Computed values

1. tetragonal scheelite VBiO4: HSE06 calculated electronic band gap 3.25 eV
2. monoclinic V2Nb3TaC6(100) slab [C2/m], 9.2 Å slab: vdW-DF-C09 calculated electronic band gap 0.00 eV
3. trigonal Pb3CSe [P3m1], nanosheet, 1 ML: LDA (VWN) calculated electronic band gap 0.00 eV
4. MgZnAl4O8 [F-43m]: PBE calculated electronic band gap 4.49 eV
5. rhombohedral SnPbSSe(11-20) slab [R3m], 8.5 Å slab: HSE06@PBE calculated electronic band gap 1.48 eV
6. orthorhombic Al2GaAs3(010) slab [Imm2], 12.1 Å slab: GLLB-SC calculated electronic band gap 2.07 eV
7. Mg2NiZnSn2 [R3m], (11-20) surface, 6.5 Å film: LDA calculated electronic band gap 0.00 eV
8. rutile (TiO2), (110) face, 13.0 Å slab: PBEsol calculated electronic band gap 2.05 eV; vs expt.: bulk TiO2 (rutile, P42/mnm): band gap 3.0 eV (direct)
9. SnSi2O6 [C2]: HSE06@PBE calculated electronic band gap 5.35 eV
10. tetragonal TiSb2(101) slab [I4/mcm], 6.5 Å slab: r²SCAN+SOC calculated electronic band gap 0.00 eV
11. triclinic SnGeSi2O8 [P-1]: LDA calculated electronic band gap 2.46 eV
12. YLuO3 [P3m1], (11-20) surface, 5.5 Å film: HSE06@PBE calculated electronic band gap 3.73 eV